First-principles data

LDA gives the cobalt aluminum silicide Co<sub>3</sub>Al<sub>2</sub>Si (P4/mmm, #123) (spin-unpolarized) (remark: doubtful: it includes the strain energy of another functional's geometry) an E − E(FM start) of 0.17 meV per Co atom.
LDA predicts that intermetallic Pd<sub>4</sub>Co<sub>5</sub> (I4/mmm, #139) (spin-unpolarized) (remark: doubtful: it includes the strain energy of another functional's geometry) has an E − E(FM start) of 265.3 meV per Co atom.
mBEEF gives intermetallic CoAg (R-3m, #166) (spin-unpolarized) (remark: doubtful: it includes the strain energy of another functional's geometry) an E − E(FM start) of 798.2 meV per Co atom.
MS-B86bl gives ordered Ta<sub>0.75</sub>Nb<sub>0.25</sub>Co<sub>2</sub>Ga (Pm-3m, #221) (spin-unpolarized) (remark: doubtful: it includes the strain energy of another functional's geometry) an E − E(FM start) of 303.1 meV per Co atom.
MS-B86bl predicts that Co<sub>6</sub>BGa<sub>2</sub> (P-62m, #189) (spin-unpolarized) (remark: doubtful: it includes the strain energy of another functional's geometry) has an E − E(FM start) of 170.3 meV per Co atom.
AM05 predicts that intermetallic CoPd<sub>2</sub> (C2/m, #12) (spin-unpolarized) (remark: doubtful: it includes the strain energy of another functional's geometry) has an E − E(FM start) of 455.2 meV per Co atom.
r2SCAN gives intermetallic ScHfCoZn (P4mm, #99) (AFM, alternating (110) planes) (remark: doubtful: it includes the strain energy of another functional's geometry) an E − E(FM start) of 130.8 meV per Co atom.
HSEsol predicts that intermetallic Nb<sub>2</sub>CoAl<sub>4</sub> (Cm, #8) (AFM, alternating (010) planes) (remark: doubtful: it includes the strain energy of another functional's geometry) has an E − E(FM start) of 7.80 meV per Co atom.
optB88-vdW gives Co2BiSbO6 (R-3) (no spin) (remark: doubtful: it includes the strain energy of another functional's geometry) an E − E(FM start) of -25.31 meV per Co atom.
r2SCAN+rVV10 gives the cobalt platinum bromide CoPtBr<sub>6</sub> (C2/m, #12) (spin-unpolarized) an E − E(FM start) of 801.0 meV per Co atom.
RPA@PBEsol predicts that intermetallic WCo<sub>3</sub> (Pm-3n, #223) (spin-unpolarized) (remark: doubtful: it includes the strain energy of another functional's geometry) has an E − E(FM start) of 81.17 meV per Co atom.
HSE06 predicts that intermetallic Co<sub>3</sub>Pd<sub>2</sub> (R-3m, #166) (AFM, alternating (11-20) planes) (remark: doubtful: it includes the strain energy of another functional's geometry) has an E − E(FM start) of 116.1 meV per Co atom.
SOGGA predicts that double perovskite Ca2CoWO6 (AFM, alternating (001) planes) (remark: doubtful: it includes the strain energy of another functional's geometry) has an E − E(FM start) of 23.54 meV per Co atom.
HSE06 predicts that intermetallic Co<sub>4</sub>Au (I4/m, #87) (AFM, alternating (001) planes) (remark: doubtful: it includes the strain energy of another functional's geometry) has an E − E(FM start) of 294.1 meV per Co atom.
LDA gives the cadmium cobalt fluoride CdCoF<sub>5</sub> (Immm, #71) (AFM, alternating (110) planes) (remark: doubtful: it includes the strain energy of another functional's geometry) an E − E(FM start) of -92.25 meV per Co atom.
r2SCAN-L gives the scandium cobalt carbide ScCoC (P4<sub>2</sub>/mmc, #131) (AFM, alternating (001) planes) (remark: doubtful: it includes the strain energy of another functional's geometry) an E − E(FM start) of 28.98 meV per Co atom.
PBEsol+SOC predicts that LiCoCl3 (Cmc21) (spins alternating (001) planes) (remark: doubtful: it includes the strain energy of another functional's geometry) has an E − E(FM start) of 0.98 meV per Co atom.
LDA gives intermetallic Ta<sub>3</sub>WCo<sub>8</sub> (R3m, #160) (spin-unpolarized) (remark: doubtful: it includes the strain energy of another functional's geometry) an E − E(FM start) of -0.74 meV per Co atom.
RPA@PBEsol predicts that CsCl-type cobalt monosilicide (spin-unpolarized) (remark: doubtful: it includes the strain energy of another functional's geometry) has an E − E(FM start) of 28.11 meV per Co atom.
optB88-vdW predicts that the potassium cobalt telluride K<sub>2</sub>CoTe<sub>2</sub> (Ibam, #72) (spin-unpolarized) (remark: doubtful: it includes the strain energy of another functional's geometry) has an E − E(FM start) of 146.1 meV per Co atom.
HISS gives the cobalt zirconium nitride CoZr<sub>4</sub>N<sub>5</sub> (I4/m, #87) (AFM, alternating (101) planes) (remark: doubtful: it includes the strain energy of another functional's geometry) an E − E(FM start) of -4.56 meV per Co atom.
r2SCAN predicts that intermetallic Co<sub>2</sub>Pt (C2/m, #12) (spin-unpolarized) (remark: doubtful: it includes the strain energy of another functional's geometry) has an E − E(FM start) of 590.7 meV per Co atom.